Compound  Functional  Remark  Result
CH3CH2C adspecies on the Si-terminated (011) surface of IrSi (cell axes b < a < c)  RPBE//rev-vdW-DF2  the same calculation in rev-vdW-DF2 missed its lab check  formation energy ΔE_f with respect to gaseous CH4 and H2 3.49 eV
SiF3 adspecies on the Si termination of C54 TiSi2(111)  RPBE//rev-vdW-DF2  the same calculation in rev-vdW-DF2 missed its lab check  formation energy relative to HF(g), SiH4(g) and H2(g) -3.48 eV